Computed values

Calculations on a C atom occupying a N lattice site in rock-salt NSc (space group Fm-3m) (1 out of 16) with DFT (LDA) (remark: doubtful) yield a density of states within about 0.4 eV of the Fermi energy of 0.129 states/eV per atom.
Calculations on a sheet of TiVO4 with DFT (PBEsol) (remark: doubtful) yield a density of states within about 0.4 eV of the Fermi energy of 0.480 states/eV per atom and a spin polarization near EF of 94.84 %.
With DFT (PBEsol), we obtain for VW4Ge3Si7 (space group Cm) (remark: doubtful: the average over energy may be far from the value at the Fermi level itself, and can even change the other way) a density of states within about 0.4 eV of the Fermi energy of 0.246 states/eV per atom.
Calculations on a neutral Bi vacancy in Bi2Pt3S2 (space group I213) (28-atom simulation cell) with DFT (PBE) yield a density of states within about 0.4 eV of the Fermi energy of 0.280 states/eV per atom.
Calculations on neutral antisite Pd on the S sublattice in Pd4S (space group P-421c) (40-atom simulation cell) with DFT (PBEsol) yield a density of states within about 0.4 eV of the Fermi energy of 0.695 states/eV per atom.
Calculations on CoTe2 (space group Pnnm) with DFT (PBE) yield a density of states within about 0.4 eV of the Fermi energy of 0.734 states/eV per atom.
Calculations on a neutral Zr vacancy (site 3 of 3) in CN5Zr6 (space group P-3m1) (36-atom simulation cell) with DFT (r2SCAN) yield a density of states within about 0.4 eV of the Fermi energy of 0.264 states/eV per atom.
Calculations on a Sn atom occupying an As lattice site in ordered In0.5Al0.5As (space group P-3m1) (doped with 25% tin) with WC yield a density of states within about 0.4 eV of the Fermi energy of 0.348 states/eV per atom.